Simulation summary

Q: What does r2SCAN give for CsKPtP2 [Cmcm, orthorhombic]?
A: The high-frequency dielectric constant ε∞ is 6.84, the lowest zone-center optical phonon frequency is 41 cm-1 and the ω_max(Γ) with LO–TO splitting is 508 cm-1.